DFT results

fcc Ir (space group Fm-3m), (001) surface, 11.5 Å film | DFT-PBEsol | work function Φ 5.67 eV [lab value: work function = 5.67 eV (fcc, single crystal, (001) face)]
NbMoS4 (space group Cm, no. 8), ultrathin sheet, 1-layer slab | PBE+D3(BJ) | work function Φ 5.96 eV
HfNbCN (space group R3m, no. 160), (11-20) surface, 6.3 Å thick | DFT (LDA) | work function Φ 3.90 eV
rock-salt HfN (space group Fm-3m, no. 225), (001) surface, 4.5 Å thick | DFT-PBEsol | work function Φ 2.95 eV [lab value: HfN (Fm-3m): work function = 3.7 eV]
FeCoTe2 (space group P-4m2, no. 115), ultrathin sheet, layer count 2 | DFT (LDA) (remark: doubtful) | work function Φ 4.22 eV
A-type Ce2O3, (0001) surface, 5.9 Å thick | DFT-PBEsol | work function Φ 2.63 eV [lab value: Ce2O3 (phase not stated): work function = 3.21 eV (1700 K, effective work function, thermionic emission)]
CoPd (space group Pmmn), (100) surface, 5.3 Å film | optB88-vdW | work function Φ 4.57 eV
Nb4CN2 (space group I-4m2, no. 119), (100) surface, 10.9 Å thick | DFT-PBEsol | work function Φ 3.49 eV
RuIrZnSn (space group P4mm, no. 99), (110) surface, 4.4 Å thick | DFT-PBEsol | work function Φ 4.64 eV
BaCu2As2, (101) slab, thickness ≈ 8 Å, indices referred to the ordered cell, Bi substituted for the outermost As | optB88-vdW | work function Φ 4.58 eV
LaAl2Pb2 (space group P-3m1), (10-11) surface, 3.6 Å film | DFT (LDA) | work function Φ 4.12 eV
Zr2AlN3 (space group I4/mmm, no. 139), (001) surface, 6.7 Å thick | DFT (r2SCAN) | work function Φ 2.79 eV